First-principles data

Nb3Ru4Ge (space group R-3m) by r²SCAN → CIELAB lightness L* 81, CIELAB a* (+ red, − green) 1, b* coordinate in CIELAB colour space 1, CIELAB chroma C* 2
HfCu2Zn10 (space group Fmmm) by r²SCAN → CIELAB lightness L* 79, CIELAB a* (+ red, − green) 2, b* coordinate in CIELAB colour space 0.00, CIELAB chroma C* 2
MnIO2 (space group R-3m) by r2SCAN+U → CIELAB lightness L* 73, CIELAB a* (+ red, − green) 0.00, b* coordinate in CIELAB colour space 34, CIELAB chroma C* 34
Ag2HgSnSe4 (space group Pmn21) by r2SCAN+rVV10 → CIELAB lightness L* 60, CIELAB a* (+ red, − green) 2, b* coordinate in CIELAB colour space -4, CIELAB chroma C* 4
Sc5Re2C7 (space group Cmmm) by r²SCAN → CIELAB lightness L* 71, CIELAB a* (+ red, − green) 2, b* coordinate in CIELAB colour space -1, CIELAB chroma C* 2
Hf4MnIr2 (space group R-3m) by r²SCAN → CIELAB lightness L* 75, CIELAB a* (+ red, − green) -1, b* coordinate in CIELAB colour space -1, CIELAB chroma C* 2
NiPd4Pt2 (space group Cmmm) by r²SCAN → CIELAB lightness L* 88, CIELAB a* (+ red, − green) 1, b* coordinate in CIELAB colour space 4, CIELAB chroma C* 4
Fe2Pd3Ag (space group P4/mmm) by r²SCAN → CIELAB lightness L* 82, CIELAB a* (+ red, − green) 1, b* coordinate in CIELAB colour space 3, CIELAB chroma C* 4
Mn2TaGa (space group P4/mmm) by r²SCAN → CIELAB lightness L* 76, CIELAB a* (+ red, − green) 0.00, b* coordinate in CIELAB colour space -2, CIELAB chroma C* 2
Sc2Ag2Zn15 (space group R-3m) by r²SCAN → CIELAB lightness L* 78, CIELAB a* (+ red, − green) 1, b* coordinate in CIELAB colour space -3, CIELAB chroma C* 4
Ca2Pd2GaAl (space group Ibam) by r²SCAN → CIELAB lightness L* 87, CIELAB a* (+ red, − green) 0.00, b* coordinate in CIELAB colour space 11, CIELAB chroma C* 11
ZnC (space group P-3m1) by r2SCAN+rVV10 → CIELAB lightness L* 62, CIELAB a* (+ red, − green) 24, b* coordinate in CIELAB colour space -11, CIELAB chroma C* 27
La2ScAg2 (space group P4/mbm) by r²SCAN → CIELAB lightness L* 76, CIELAB a* (+ red, − green) 3, b* coordinate in CIELAB colour space 5, CIELAB chroma C* 6
VCoNiIr (space group Pmmm) by r²SCAN → CIELAB lightness L* 86, CIELAB a* (+ red, − green) 0.00, b* coordinate in CIELAB colour space 0.00, CIELAB chroma C* 0.00
alpha-molybdenum diboride by r²SCAN → CIELAB lightness L* 90, CIELAB a* (+ red, − green) -2, b* coordinate in CIELAB colour space 5, CIELAB chroma C* 5
MgAuZnGa (space group R3m) by r²SCAN → CIELAB lightness L* 82, CIELAB a* (+ red, − green) 1, b* coordinate in CIELAB colour space 4, CIELAB chroma C* 4
Mg2RhPd (space group Fm-3m) by r²SCAN → CIELAB lightness L* 81, CIELAB a* (+ red, − green) 0.00, b* coordinate in CIELAB colour space 5, CIELAB chroma C* 5
CaAl2 (space group P6_3/mmc) by r²SCAN → CIELAB lightness L* 82, CIELAB a* (+ red, − green) 3, b* coordinate in CIELAB colour space 3, CIELAB chroma C* 4
La7Co2Zn2 (space group Cmmm) by r²SCAN → CIELAB lightness L* 81, CIELAB a* (+ red, − green) 1, b* coordinate in CIELAB colour space 2, CIELAB chroma C* 2
SrAuGa2Ge (space group Imm2) by r²SCAN → CIELAB lightness L* 78, CIELAB a* (+ red, − green) 4, b* coordinate in CIELAB colour space 4, CIELAB chroma C* 6
ordered Sr0.25Ca0.75Sn3 (space group P4/mmm) by r²SCAN → CIELAB lightness L* 94, CIELAB a* (+ red, − green) -1, b* coordinate in CIELAB colour space 3, CIELAB chroma C* 3
LaSc4S6 (space group Cmcm) by r²SCAN → CIELAB lightness L* 40, CIELAB a* (+ red, − green) 22, b* coordinate in CIELAB colour space -11, CIELAB chroma C* 25
Ca2Ag2In (space group P4/mbm) by r²SCAN → CIELAB lightness L* 84, CIELAB a* (+ red, − green) -7, b* coordinate in CIELAB colour space 5, CIELAB chroma C* 9
BaAgGaGe2 (space group I-4m2) by r²SCAN → CIELAB lightness L* 78, CIELAB a* (+ red, − green) -2, b* coordinate in CIELAB colour space 2, CIELAB chroma C* 3